Crystal & Symmetry & Method & Double refraction (ne − no) \\
\hline
AgBGeO4 & I-4 & PBEsol & -0.012 \\